| Formula | System | Method | Remark | Result |
|---|---|---|---|---|
| Ga vacancy with added 3 H near the interface of amorphous SiO2 on amorphous InGaZnO4 (model 2) | 2.4 Å into the a-InGaZnO<sub>4</sub> from interface 1 | DFT-HSE06 | one site in one model; includes a wider rearrangement of the stack; an unsure charge correction; this method missed its lab check | ε(+4/0) − E<sub>VBM</sub>, a-InGaZnO<sub>4</sub> 1.05 eV |
| a Ga vacancy with added H near the interface of amorphous Al2O3 on amorphous InGaZnO4 | 2.2 Å into the amorphous InGaZnO4 from interface 1 | DFT-HSE06 | one site in one model; a metastable level; the passivant doesn't stay bonded at the defect; includes a wider rearrangement of the stack; its depth differs with its charge; this method missed its lab check | ε(+1/0) − E<sub>VBM</sub>, a-InGaZnO<sub>4</sub> 1.47 eV |